Within r2SCAN+SOC, the (001) surface of Ti3MoC3 (Cmcm) (6.4 Å film) is found to have a density of states within about 0.2 eV of the Fermi energy of 0.358 states/eV per atom.
Within GAM, a (110) film of TiMnRhGe (about 13 Å thick, with Pb for the outermost Ge) is found to have a density of states within about 0.2 eV of the Fermi energy of 0.557 states/eV per atom, a spin polarization near E$_F$ of -3.30 % and a largest on-site spin moment of 3.420 μB.
Within DFT-PBEsol, the (100) trirutile WV$_2$O$_6$ surface (thickness t = 4.6 Å) is found to have a density of states within about 0.2 eV of the Fermi energy of 0.379 states/eV per atom, a spin polarization near E$_F$ of 72.02 % and a largest on-site spin moment of 1.323 μB.
the (001) Au$_5$Zn$_2$Al$_2$ surface (No. 12) (thickness t = 20.7 Å) was studied in hybrid DFT (HSE06), where its density of states within about 0.2 eV of the Fermi energy equals 0.208 states/eV per atom.
the (010) FeCo$_5$Al$_6$ surface (No. 65) (thickness t = 12.0 Å) was studied in r2SCAN+rVV10, where its density of states within about 0.2 eV of the Fermi energy equals 0.474 states/eV per atom.
Within MS0, the (001) HfPdAu$_2$ surface (No. 59) (thickness t = 15.0 Å) is found to have a density of states within about 0.2 eV of the Fermi energy of 0.511 states/eV per atom.
Within BEEF-vdW, the (010) ordered MoP$_{1.5}$As$_{0.5}$ surface (No. 8) (thickness t = 6.3 Å) is found to have a density of states within about 0.2 eV of the Fermi energy of 0.842 states/eV per atom.
Within optB88-vdW, the (10-10) surface of Y6GaSn2 (P-62m) (14.2 Å film) is found to have a density of states within about 0.2 eV of the Fermi energy of 1.502 states/eV per atom.
Hf5Bi4 (I4/m) was studied in hybrid DFT (HSE06), where its density of states within about 0.2 eV of the Fermi energy equals 0.757 states/eV per atom.
the (010) Pd$_2$Ni$_3$GeSi$_3$ surface (No. 38) (thickness t = 10.7 Å) was studied in hybrid DFT (HSE06), where its density of states within about 0.2 eV of the Fermi energy equals 0.265 states/eV per atom.
the (11$\bar{2}$0) Hf$_2$NiCu$_3$Ga$_2$ surface (No. 156) (thickness t = 10.3 Å) was studied in HSEsol, where its density of states within about 0.2 eV of the Fermi energy equals 0.448 states/eV per atom.
Within AM05, the (100) VCu$_2$ surface (No. 139) (thickness t = 8.8 Å) is found to have a density of states within about 0.2 eV of the Fermi energy of 0.823 states/eV per atom, a spin polarization near E$_F$ of -8.15 % and a largest on-site spin moment of 1.584 μB.
Within HISS+SOC, the (100) LaScP surface (No. 139) (thickness t = 4.2 Å) is found to have a density of states within about 0.2 eV of the Fermi energy of 1.098 states/eV per atom.
Within SOGGA, the (100) Y$_4$N$_3$ surface (No. 139) (thickness t = 12.2 Å) is found to have a density of states within about 0.2 eV of the Fermi energy of 0.330 states/eV per atom.
the (100) Au$_2$Ag$_3$ surface (No. 43) (thickness t = 9.7 Å) was studied in HSEsol (remark: doubtful), where its density of states within about 0.2 eV of the Fermi energy equals 0.220 states/eV per atom.
A thin film exposing the (110) face of TiRu (roughly 9 Å in thickness, outermost Ti sites occupied by Fe) was studied in WC, where its density of states within about 0.2 eV of the Fermi energy equals 0.804 states/eV per atom, its spin polarization near E$_F$ equals -28.61 % and its largest on-site spin moment equals 2.894 μB.
Within DFT (r2SCAN), a thin film exposing the (100) face of CaScTaIr$_2$ (approximately 9 Å thick) is found to have a density of states within about 0.2 eV of the Fermi energy of 0.827 states/eV per atom.
A thin film exposing the (10$\bar{1}$1) face of iron monostannide (roughly 8 Å in thickness, outermost Sn sites occupied by In) was studied in DFT-PBEsol, where its density of states within about 0.2 eV of the Fermi energy equals 0.997 states/eV per atom, its spin polarization near E$_F$ equals -28.10 % and its largest on-site spin moment equals 2.378 μB.
Within vdW-DF2, the (110) RuPtNi$_3$Al$_5$ surface (No. 99) (thickness t = 8.4 Å) is found to have a density of states within about 0.2 eV of the Fermi energy of 0.514 states/eV per atom.
The (100) surface of BiSb3Te6 (Imm2) (4.3 Å film) was studied in SCAN+rVV10 (remark: doubtful), where its density of states within about 0.2 eV of the Fermi energy equals 0.393 states/eV per atom.
Within optB88-vdW, the (100) ZnAl surface (No. 129) (thickness t = 9.8 Å) (remark: doubtful) is found to have a density of states within about 0.2 eV of the Fermi energy of 0.300 states/eV per atom.
Within r2SCAN+D4, GaAl$_2$PAs$_2$ (No. 71) is found to have a density of states within about 0.2 eV of the Fermi energy of 0.378 states/eV per atom.
Within HISS, the (110) surface of MgHfZrPd (P4mm) (11.5 Å film) is found to have a density of states within about 0.2 eV of the Fermi energy of 0.602 states/eV per atom.
Within HSEsol, Hf3Ru2Ir (P4/mmm) is found to have a density of states within about 0.2 eV of the Fermi energy of 0.359 states/eV per atom.
Within DFT (r2SCAN), the (100) La$_2$Sc$_2$Ge$_2$N surface (No. 139) (thickness t = 6.5 Å) is found to have a density of states within about 0.2 eV of the Fermi energy of 0.846 states/eV per atom.
Within DFT (r2SCAN), the (001) Cu$_2$Al surface (No. 63) (thickness t = 10.6 Å) is found to have a density of states within about 0.2 eV of the Fermi energy of 0.266 states/eV per atom.
Within BLYP, the (010) LaYIrGa surface (No. 38) (thickness t = 8.3 Å) is found to have a density of states within about 0.2 eV of the Fermi energy of 0.853 states/eV per atom.
the (100) Ta$_3$NbV surface (No. 12) (thickness t = 13.2 Å) was studied in DFT (r2SCAN), where its density of states within about 0.2 eV of the Fermi energy equals 1.446 states/eV per atom.
Hf$_6$AuAs$_2$ (No. 189) was studied in hybrid DFT (HSE06), where its density of states within about 0.2 eV of the Fermi energy equals 0.437 states/eV per atom.
Within DFT-PBEsol, a thin film exposing the (10$\bar{1}$0) face of Zr$_2$CoGa$_3$ (around 9 Å in thickness, indices relative to the ordered structure's axes, outermost Ga exchanged for Si) is found to have a density of states within about 0.2 eV of the Fermi energy of 0.924 states/eV per atom.
Within DFT (r2SCAN), the (110) surface of MgHfZrZn (P4mm) (10.9 Å film) is found to have a density of states within about 0.2 eV of the Fermi energy of 0.861 states/eV per atom.
The (001) surface of LaNiCu2 (P-1) (6.0 Å film) was studied in SG4, where its density of states within about 0.2 eV of the Fermi energy equals 0.879 states/eV per atom.